Computed values

We ran PBEsol+SOC on RuCoCuAl intermetallic (P4mm) (shear strain of +4.5% between the [001] and [110] directions) and found that its magnetic moment is 0.4 μB per atom. When MnIrZn4 (C2/m) (+0.5% uniaxial strain along [100]) is calculated with HSE06 hybrid DFT, the magnetic moment is 0.0 μB per atom. When the chromium nitride CrN (I4/mmm) is calculated with r²SCAN+rVV10, the magnetic moment is 0.0 μB per atom. When Mn2SeTe (Pmmn) is calculated with r2SCAN meta-GGA (remark: not the ground state), the magnetic moment is 2.5 μB per atom. We ran MS2 on CuMn2O4 (Fd-3m) (spins parallel) and found that its magnetic moment is 0.7 μB per atom. We ran DFT (PBEsol) on Mg3MnN2O (P4/mmm) and found that its magnetic moment is 0.4 μB per atom. We ran DFT (PBEsol) on Fe3Pd2Ni intermetallic (C2/m) (at 9 GPa) and found that its magnetic moment is 1.6 μB per atom. We ran HISS on the calcium iron iridium germanide CaFeIrGe2 (I-4m2) (+0.75% (100) biaxial strain) and found that its magnetic moment is 0.7 μB per atom. We ran r2SCAN meta-GGA on GeMnSe4 (C2/m) and found that its magnetic moment is 0.5 μB per atom. When the plutonium selenide PuSe2 (P4/nmm) is calculated with PBEsol+SOC, the magnetic moment is 1.5 μB per atom. We ran DFT (PBEsol) on Rh2CoGe (I4/mmm) (on the lattice of Rh2CoPb) and found that its magnetic moment is 0.6 μB per atom. We ran HSE06 hybrid DFT on CrSCl (P3m1) (at 6 GPa) and found that its magnetic moment is 1.0 μB per atom. When PuGa2 (P6/mmm) (+2.25% biaxial strain in the (11-20) plane, other dimensions held) is calculated with r2SCAN meta-GGA, the magnetic moment is 1.9 μB per atom. We ran TM on SrCo2SiGe (I4mm) (on the lattice of SrRh2SiGe) and found that its magnetic moment is 0.2 μB per atom. We ran OFR2 on ZrIrCo4 intermetallic (F-43m) (under uniaxial strain of +1.5% in the [001] direction, other dimensions fixed) and found that its magnetic moment is 1.0 μB per atom. When Zr4WMn5 intermetallic (P4/mmm) (same cell size and shape as Ti4WMn5) is calculated with WC, the magnetic moment is 0.1 μB per atom. We ran DFT (PBEsol) on the calcium chromium bromide CaCrBr6 (R-3) and found that its magnetic moment is 0.3 μB per atom. When FeSn2 intermetallic (Fmmm) is calculated with r2SCAN meta-GGA, the magnetic moment is 0.0 μB per atom. When the lanthanum titanium aluminum oxide La3TiAl2O9 (P-3m1) (at 3 GPa) is calculated with EV93, the magnetic moment is 0.1 μB per atom. When TiFe4Zn intermetallic (F-43m) (+1.6% biaxial strain parallel to (110), zero out-of-plane strain) is calculated with r2SCAN meta-GGA (remark: doubtful), the magnetic moment is 1.1 μB per atom. We ran WC on Sr2CoIn2O6 (C2/m) and found that its magnetic moment is 0.3 μB per atom. We ran DFT (PBEsol) on Y2ErZn6Al6 intermetallic (Fmmm) and found that its magnetic moment is 0.2 μB per atom. We ran HSE06 hybrid DFT on the sodium manganese bismuth oxide Na3Mn2BiO6 (C2/m) (at 10 GPa) and found that its magnetic moment is 0.0 μB per atom. When NaRuO3 (P21/m) is calculated with HSE06 hybrid DFT, the magnetic moment is 0.2 μB per atom.